Calculations on the (110) surface of Mn3Fe4 in C2/m (7.6 Å film) with DFT-PBEsol yield a surface energy of 3.3 J/m2.
Calculations on the (10-10) surface of La3Rh2PtSn3 in P-62m (19.4 Å film) with hybrid DFT (HSE06) (remark: doubtful: it includes the strain energy of another functional's geometry) yield a surface energy of 1.1 J/m2.
Calculations on the (11-20) surface of LaLuO3 in P63/mmc (7.6 Å film) with DFT-PBEsol yield a surface energy of 1.1 J/m2.
With DFT (LDA), we obtain for a (110) slab of InGeI3 in Cmcm (4.1 Å thick film) (remark: doubtful: it includes the strain energy of another functional's geometry) a surface energy of 0.3 J/m2.
Calculations on a (010) slab of Ti2ZnGe3 (titanium zinc germanide) in Amm2 (3.7 Å thick film) with DFT-PBEsol yield a surface energy of 1.8 J/m2.
Calculations on a (001) slab of CaInF6 (calcium indium fluoride) in Fm-3m (8.6 Å thick film) with DFT (r2SCAN) yield a surface energy of 0.3 J/m2.
With hybrid DFT (HSE06), we obtain for a (110) slab of intermetallic W3Mo2Ni in Amm2 (7.8 Å thick film) (remark: doubtful: it includes the strain energy of another functional's geometry) a surface energy of 3.3 J/m2.
Calculations on a (100) slab of intermetallic LaZn4 in Cmcm (9.4 Å thick film) with MACE-MPA-0 (machine-learned potential) yield a surface energy of 1.0 J/m2.